DFT results

| formula | space group | method | remark | result |
|---|---|---|---|---|
| Mo2NbHg2CsTe2Se4 | Cm | r2SCAN+rVV10 | - | magnetic moment 0.00 μB per atom |
| ClF(112) slab | I4mm | r2SCAN+rVV10 | perhaps lowered by a distortion | surface energy 0.08 J/m² |